Simulation summary

According to DFT-PBEsol, the (010) surface of NiCu5 in C2/m (7.2 Å film) (remark: doubtful: it includes the strain energy of another functional's geometry) has an E<sub>surf</sub> of 1.94 J/m2.
According to MACE-MPA-0 (machine-learned potential), O2 Ti1(010) in Pnma, no. 62 (3.7 Å thick film) (remark: doubtful) has an E<sub>surf</sub> of 0.34 J/m2. In experiments on O2 Ti1 (rutile, P42/mnm), the mean surface energy is 2.2 J/m² (calorimetry).
At the PET-OMAD-S (machine-learned potential) level, the (110) surface of AlN in F-43m (13.9 Å film) shows an E<sub>surf</sub> of 2.34 J/m2.
According to DFT-PBE, the (11-20) surface of theta-TaN in P-6m2 (8.9 Å film) has an E<sub>surf</sub> of 3.09 J/m2.
According to PW91, B2 AlPd(110) in Pm-3m, no. 221 (10.8 Å thick film) (remark: doubtful: it includes the strain energy of another functional's geometry) has an E<sub>surf</sub> of 1.08 J/m2.
At the rev-vdW-DF2 level, the (001) surface of ZnAs in Pbca (7.6 Å film) (remark: doubtful: it includes the strain energy of another functional's geometry) shows an E<sub>surf</sub> of 0.57 J/m2.
At the r2SCAN+rVV10 level, Fe1 La1 Si1(100) in P4/nmm, no. 129 (10.1 Å thick film) (remark: doubtful: it includes the strain energy of another functional's geometry) shows an E<sub>surf</sub> of 1.66 J/m2.
At the DFT-PBEsol level, As1 Ga3 P1 Sb1(11-20) in P3m1, no. 156 (8.1 Å thick film) shows an E<sub>surf</sub> of 0.58 J/m2.
At the SevenNet-l3i5 (machine-learned potential) level, Ni2 Ti1 W1(110) in P4/mmm, no. 123 (3.7 Å thick film) shows an E<sub>surf</sub> of 2.22 J/m2.
At the DFT-PBE level, wurtzite ZnO(10-10) (5.7 Å thick film) shows an E<sub>surf</sub> of 0.77 J/m2.
At the MACE-MPA-0 (machine-learned potential) level, As1 Ga2 N1(11-20) in R3m, no. 160 (5.4 Å thick film) shows an E<sub>surf</sub> of 0.46 J/m2.
According to WC, B31 NiSi(100) (10.3 Å thick film) (remark: doubtful: it includes the strain energy of another functional's geometry) has an E<sub>surf</sub> of 2.55 J/m2.
According to DFT-PBE, Ni1 Si2(110) in Fm-3m, no. 225 (9.6 Å thick film) has an E<sub>surf</sub> of 1.14 J/m2.
According to EAM (force field), Ag1 Co1 Cu2(11-20) in P-6m2, no. 187 (3.9 Å thick film) has an E<sub>surf</sub> of 1.55 J/m2.
According to PET-OMat-S (machine-learned potential), the (010) surface of TiVO4 in Cmmm (9.8 Å film) has an E<sub>surf</sub> of 0.58 J/m2.
According to PET-OMat-S (machine-learned potential), Cr1 Mo3 N4(11-20) in P-6m2, no. 187 (7.0 Å thick film) has an E<sub>surf</sub> of 2.08 J/m2.